First-principles data

1. triclinic Na4NpO4(OH)3·2H2O (space group P-1): r²SCAN mean Bader charge (Na) 0.89 e, mean Bader charge (Np) 2.91 e, mean Bader charge (O) -1.19 e, mean Bader charge (H) 0.60 e
2. monoclinic Sr2LiSiO4F (space group P21/m): r2SCAN shifted to the HSE06 gap refractive index at long wavelengths 1.68, electronic permittivity 2.82, refractive index at 589 nm 1.69, birefringence at long wavelengths 0.027, birefringence at 589 nm 0.028, Abbe number 65
3. orthorhombic Ag4Y3Ge2Si2 (space group Immm): r²SCAN reflectance (450 nm) 46 %, reflectance (550 nm) 47 %, reflectance (633 nm) 47 %, reflectance (650 nm) 47 %
4. rhombohedral thallium lead neptunium sulfide (Tl2PbNp3S8) (space group R3m): r2SCAN+rVV10 nearest neighbours (Np–S) 2.65 Å, nearest neighbours (Pb–S) 2.73 Å, nearest neighbours (Tl–S) 2.92 Å